{"compound": "GaB2NP2", "space_group": "P3m1, No. 156", "method": "PBEsol", "remark": "without LO-TO splitting", "maximum zone-center phonon frequency (no LO-TO splitting) [cm⁻¹]": 919}